Simulation summary

crystal & system & method & remark & smallest bonded Cu–Cu distance [Å] & longest Cu-Cu bond distance [Å] & length of the Cu-C bond to the adsorbed species [Å] \\
\hline
bare Cu(111) surface & surface Cu atom (bonded to 9 Cu, and to C of the adsorbate; 0.1 Å above the adsorbate-free surface's top heavy atom; one of 2 alike) beside the adsorbed product of the step RuCp2 → Ru(C5H5)* + C5H5*, areal coverage of 1.14 per square nanometer & r²SCAN+rVV10 & the product may have lower forms & 2.49 & 2.63 & 2.18 \\